Computed values

| Formula | Space group | Case | Theory | Remark | Result |
|---|---|---|---|---|---|
| SbP5O14 | Pnma | Sn on Sb's site | r2SCAN with HSE06 band edges | - | N_unpaired (q = +1) 0.00; N_unpaired (q = 0) 1; N_unpaired (q = -1) 0.00 |
| Y4Ge3 | I-43d | (110) surface, ending in YGe over 2 Y | r2SCAN meta-GGA | - | work function 3.36 eV |
| Ba6Sc2Al4O15 | P2/c | Er incorporated on the Sc sublattice (ErSc), under the most favorable growth conditions for the defect | r2SCAN with HSE06 band edges | - | defect formation enthalpy with the Fermi energy at midgap 0.13 eV |
| (101)-oriented SrPdF4 surface | I4/mcm | F termination above Pd and, on the other side, F termination above Sr | r2SCAN meta-GGA | - | mean specific surface energy 0.70 J m-2; lowest empty surface level below the bottom of the conduction band 0.24 eV; average isotropic surface stress (positive = tensile) 0.0 N/m |
| Ba2InSbO6 | Fm-3m | K incorporated on the Ba sublattice (KBa) | r2SCAN with HSE06 band edges | further charges may be stable | FWHM at 300 K of the luminescence from electron capture by a centre of charge 0 0.57 eV |
| CdZn3Te4 | P-43m | Zn on Cd's site, in the growth that favours it most | r2SCAN+rVV10 with HSE06 band edges | - | defect formation enthalpy with the Fermi energy at midgap -0.08 eV |
| ordered Hg0.5Zn0.5S | P-4m2 | Li incorporated on the Zn sublattice (LiZn) | r2SCAN with HSE06 band edges | further charges may be stable | E(−/+) - E_VBM 0.07 eV; E_CBM - E(−/+) 1.46 eV |
| Cu2ZrTe3 | C2/m | neutral vacancy on the Te sublattice (VTe), under Te-rich conditions, 4i site with fractional coordinates 0.42, 0, 0.64 | r2SCAN+rVV10 | - | formation energy before relaxation 4.06 eV; ΔM_net 0.0 Bohr magnetons |